Pd5SnAs2 [Immm] was studied in rev-vdW-DF2 (remark: doubtful: it includes the strain energy of another functional's geometry), where its enthalpy of formation equals -0.25 eV per atom.
Hg3ZnSeTe3 [Pmm2] was studied in PET-MAD-S 1.6 (machine-learned potential), where its enthalpy of formation equals -0.32 eV per atom.